Simulation summary

(In, F) co-substituted perovskite SrZrO3 (1 In on Zr sites and 1 F on O sites per 8 formula units), zero-stress geometry in P1, lowest-energy atomic arrangement found, axes chosen so that a_pc ≤ b_pc ≤ c_pc; PBEsol on r²SCAN+rVV10 geometries (remark: not checked against measurements); mean Born effective charge of In along a: 3.81 e; mean Born effective charge of In along b: 3.86 e; mean Born effective charge of In along c: 3.25 e; mean Born effective charge of O along a: -2.75 e; mean Born effective charge of O along b: -2.75 e; mean Born effective charge of O along c: -2.64 e